LDA on r²SCAN+rVV10 geometries gives a ferroelectric Pca2_1 Hf₀.₅Zr₀.₅O₂(001) film sandwiched between O-terminated RuO₂(100) electrodes under short-circuit conditions (8 cation planes thick, ordered alloy, rutile RuO2 strained to fit the film, abrupt single-domain model, polarization counted from cubic fluorite, with 1/2 O removed and 1/2 F added for each outermost cation at its top interface, polarized away from the top interface) (remark: not checked against measurements; sensitive to spin) an out-of-plane electric field in the film (negative if it opposes the polarization) of -5.9 MV/cm. LDA on r²SCAN+rVV10 geometries predicts that a ferroelectric Pca2_1 Hf₀.₅Zr₀.₅O₂(001) film sandwiched between W(110) electrodes under short-circuit conditions (8 cation planes thick, ordered alloy, bcc W strained to fit the film, single domain, polarization counted from cubic fluorite, with Ge in place of all the outermost cations at its top interface, polarized toward the top interface) (remark: not checked against measurements; an interface reacted) has an out-of-plane electric field in the film (negative if it opposes the polarization) of -0.1 MV/cm. RPBE on r²SCAN+rVV10 geometries predicts that a short-circuited Mo(110)/wurtzite Zn₀.₆₇Mg₀.₃₃O(0001)/Mo(110) capacitor (8 cation planes, ordered alloy with the minority cation along zigzag chains, strained bcc Mo electrodes (film lattice), single ferroelectric domain) (remark: not checked against measurements; the electrode is strained by up to 5.3%; an interface reacted; carriers spilled into the film in r2SCAN+rVV10, so barriers and fields reflect a pinned band edge, not the interface) has an out-of-plane electric field in the film (negative if it opposes the polarization) of 3.0 MV/cm. RPBE on r²SCAN+rVV10 geometries gives a tetragonal P4mm BaTiO₃(001) ferroelectric capacitor with Pt(001) electrodes under short-circuit boundary conditions (17 cation layers with TiO₂ termination, fcc Pt coherently strained to the film in-plane, ideal abrupt interfaces, single domain, full Nb substitution of the outermost cation plane at the top interface, polarization directed away from the bottom interface) (remark: not checked against measurements) an out-of-plane electric field in the film (negative if it opposes the polarization) of 0.7 MV/cm.